According to HSE06, AlCsTe$_3$ (P2$_1$/c, monoclinic) has a theoretical largest gap near E$_F$ of 2.010 eV and a theoretical E$_{gap}$ (HOMO-LUMO) of 2.010 eV.
According to r²SCAN, neutral interstitial arsenic (As$_{i}$) in RuMgAs (Pnma, orthorhombic) (24-atom supercell) has a density of states within about 0.4 eV of the Fermi energy of 0.349 states/eV per atom.